Simulation summary

the gas-phase reaction Al(N(CH3)2)2I → Al(N(CH3)2)(CH3N)I + CH3
functional: a collision-limit estimate on r2SCAN-D4//PBE0-D3(BJ) with Lindemann falloff
remark: not checked against measurements
log10 of the upper-bound rate coefficient in s⁻¹ (300 °C, 100 Pa N2 buffer gas): -9.6

Σ19 (116)[1-10] symmetric tilt bicrystal of bcc Mo with P at the grain boundary, replacing Mo, 1.63 solute atoms per nm²
functional: PBEsol + Landauer transport
remark: the same calculation in r2SCAN missed its lab check on pure metals' clean boundaries; may not be converged
change in specific resistance relative to the clean grain boundary: 0.046 fΩ m²
specific resistance (resistance × area): 0.865 fΩ m²
mean reflection coefficient for electrons: 52.4 %
Landauer–Büttiker conductance per unit area: 0.6054 ×10¹⁵ S/m²

amorphous InGaZnO4, Zn atom (bonded to 5 O; to 4 O without the defect; 3.35 Å from the defect) at interstitial H (charge -1; as H on metal; nearest metals In at 1.9 Å, Ga at 2.0 Å, Zn at 2.6 Å, Ga at 3.1 Å and Zn at 3.4 Å)
functional: LAK on r2SCAN geometries
remark: such values missed their lab check; a learned potential made the glass; usually not the lowest form at this charge
⁶⁷Zn quadrupole coupling constant (C_Q): -28.7 MHz

CuAu-ordered GaAlAs2 [P-4m2], Cd on Ga's site, an ordered alloy, in the growth that favours it most, with chemical potentials relative to the elements of -0.23 eV for Cd and -0.8 eV for Ga
functional: r2SCAN with HSE06 band edges
remark: not checked against measurements
E_form at the VBM (q = -1): 1.15 eV
energy of defect formation with the Fermi level at the gap centre: 0.22 eV

strontium titanate [No. 221], cubic perovskite structure, in tension along [110], other stresses relaxed
functional: r2SCAN meta-GGA
remark: in r2SCAN the structure is unstable, or nearly so, even before it's strained; run without spin, though a magnetic state lies lower at the highest stress
elastic strain energy per atom under a tensile strain of 1%: 1.1 meV per atom
elastic strain energy per atom under a tensile strain of 2.5%: 6.8 meV per atom
elastic strain energy per atom under a tensile strain of 5%: 26.1 meV per atom
elastic strain energy per atom under a tensile strain of 7.5%: 56.7 meV per atom
elastic strain energy per atom under a tensile strain of 10%: 97.3 meV per atom
elastic strain energy per atom under a tensile strain of 12.5%: 147.1 meV per atom

the second transition state in the aqueous cleavage of the Si-O bond of Si(OCH3)2(CH=CH2)-OCH3 by acid hydrolysis with H3O⁺, 3 further explicit waters, etchant at 1 mol/L, associative path; at this point: Si-O breaks and H transfer
functional: B3LYP-D4/C-PCM
internuclear distance of the scissile Si–O bond to the leaving group: 2.326 Å
abs(ν_imag): 90 cm^-1

Ti_Al at the Σ5(310)[001] STGB in RuAl (CsCl structure), 1.18 solute atoms/nm²
functional: r2SCAN meta-GGA
remark: the solute's site lies off the boundary plane
shortest Ti–Ru interatomic distance: 2.56 Å
shortest Ti–Al interatomic distance: 2.83 Å
Bader charge of the Ti solute: 1.49 e
increase in normal expansion over the pure, solute-free grain boundary: 0.02 Å

Al7 In1 N8 [No. 8], Pb incorporated on the In sublattice (PbIn), ordered alloy
functional: HSE06 hybrid DFT
remark: spin-orbit coupling matters here, and is left out; a charge may not be stable; the host's gap may be too narrow; this method missed its lab check
(1+/0) donor level above the valence band: 3.51 eV
(1+/0) donor level below the conduction band: 1.04 eV
(0/1-) acceptor level above the valence band: 3.67 eV
(0/1-) acceptor level below the conduction band: 0.88 eV